Simulation summary

Within r²SCAN, a (511) slab of Ni3Ga2GeSi3 (#64) (spin polarisation off) is found to have a surface energy of 1.2 J/m2.
Within r²SCAN, the (112) surface of La4Pt9Ga24 (C2/m) is found to have a surface energy of 1.2 J/m2.
Within r²SCAN, a (210) slab of Ca2GeS4 (#62) is found to have a surface energy of 0.7 J/m2.
Within r²SCAN, a (101) slab of SrCu2Si2 (#139) is found to have a surface energy of 1.1 J/m2.
Within r²SCAN+rVV10, a (11-1) slab of Ba8Ga3 (#12) is found to have a surface energy of 0.5 J/m2.
Within r²SCAN+rVV10, a (10-11) slab of Rh2Bi (#194) is found to have a surface energy of 1.5 J/m2.
A (111) slab of Heusler Pd2TiSn (#225) was studied in r²SCAN, where its surface energy equals 1.4 J/m2.
A (001) slab of BaBe2As2 (#140) was studied in r²SCAN+rVV10, where its surface energy equals 0.7 J/m2.
Within r²SCAN, a (120) slab of orthorhombic lanthanum indate is found to have a surface energy of 1.3 J/m2.
A (112) slab of Cu6Sn5 (#15) was studied in RPBE, where its surface energy equals 0.6 J/m2.
The (211) surface of LaCo2P4 (I4/mmm) (no spin) was studied in GGA-PBEsol, where its surface energy equals 1.1 J/m2.
A (0001) slab of Cu5S3 (#166) was studied in GGA-PBEsol, where its surface energy equals 0.2 J/m2.
Within r²SCAN, a (100) slab of B5C6N5 (#9) is found to have a surface energy of 0.1 J/m2.
A (211) slab of PtGaSi (#216) was studied in r²SCAN, where its surface energy equals 1.3 J/m2.
A (201) slab of LaPd2Ge (#62) was studied in r²SCAN, where its surface energy equals 1.0 J/m2.
A (0001) slab of Ti3Cd2B4 (#164) was studied in r²SCAN, where its surface energy equals 0.9 J/m2.
Within r²SCAN+rVV10, the (210) surface of In2Ga3AlAs6 (P1) is found to have a surface energy of 0.7 J/m2.
Within r²SCAN, the (310) surface of Th2ZrO6 (C2/c) is found to have a surface energy of 0.9 J/m2.
A (110) slab of AgInSnSe2S2 (#74) was studied in r²SCAN+rVV10, where its surface energy equals 0.5 J/m2.
A (100) slab of Ca3MgO (#221) was studied in r²SCAN, where its surface energy equals 0.6 J/m2.
The (011) surface of LuHf2Pt3Sn2Bi (C2221) was studied in r²SCAN, where its surface energy equals 1.6 J/m2.
A (010) slab of double perovskite La2NiPtO6 was studied in r²SCAN, where its surface energy equals 1.5 J/m2.
A (0001) slab of InGaTeO6 (#163) was studied in r²SCAN (remark: may be polar), where its surface energy equals 2.4 J/m2.
Within r²SCAN, a (010) slab of Ti2GeSi3 (#5) is found to have a surface energy of 1.7 J/m2.
Within r²SCAN, a (112) slab of Ni5AlGe (#123) is found to have a surface energy of 1.9 J/m2.
A (110) slab of CsSr3Zn3Si20 (#131) was studied in r²SCAN, where its surface energy equals 0.9 J/m2.
Within r²SCAN, a (11-20) slab of BaLaGaHfO6 (#146) is found to have a surface energy of 1.2 J/m2.
Experimentally, CaO (Fm-3m) has a mean surface energy of 1.31 J/m² (298 K, surface enthalpy). A (510) slab of quicklime (#87) was studied in r²SCAN, where its surface energy equals 0.7 J/m2.
Within r²SCAN+rVV10, a (310) slab of Ac3BiO (#221) is found to have a surface energy of 0.7 J/m2.
Within r²SCAN, a (310) slab of MgSc6Hf(AsO4)8 (#121) is found to have a surface energy of 0.9 J/m2.
Within r²SCAN, a (001) slab of TaNb2Re3 (#6) is found to have a surface energy of 3.2 J/m2.
A (110) slab of Mg2CdAs2 (#73) was studied in r²SCAN, where its surface energy equals 0.7 J/m2.